compound; symmetry; theory; tuned amount of Fock exchange in the short range [%]; Wannier spread Ω of the orbital used for tuning [Å²]
Au1 Ca1 O2; C2/m; an optimally tuned hybrid (PBE-based); 32.0; 2.13
SrLuCuSe3; Cmcm; an optimally tuned hybrid (PBE-based); 36.6; 2.55